Calculated properties

Calculations on tetragonal SO₂ in I4₁/amd with r2SCAN+D3(BJ) yield an energy relative to the Aea2 structure of 1203 meV/atom.